Simulation summary

ScPtCu2 intermetallic in P4/mmm, at 10 GPa / HSE06 / near-Fermi-level density of states (DOS, window half-width ≈ 0.2 eV): 0.475 states/eV per atom / mean Fermi velocity ⟨vF⟩: 5.392 10⁵ m/s
Ti4CuAl3 intermetallic in P3m1 / r²SCAN+SOC / near-Fermi-level density of states (DOS, window half-width ≈ 0.2 eV): 0.813 states/eV per atom